platinum monogermanide (011) contact to beryllium oxide (10-10)
functional: r2SCAN+rVV10 with HSE06 band edges
remark: this method failed a lab check: a barrier's change between two metals on one substrate
Ec − EF at the interface: 5.25 eV
EF − Ev at the interface: 4.34 eV

Pm-3m SrTiO3(110) on R-3m Bi2Te3(0001)
functional: r2SCAN+rVV10
ideal work of separation: 0.313 J/m2
closest atomic contact across the interface: 3.21 Å
interfacial dipole energy: 0.0927 eV